We ran SevenNet-0 (machine-learned potential) on In2Ga3As2Sb3 (space group Imm2) and found that its formation enthalpy is -0.18 eV per atom.

When Ag4IrPtNi2Al8 (space group Fmm2) is calculated with DFT-r2SCAN, the formation enthalpy is -0.42 eV per atom.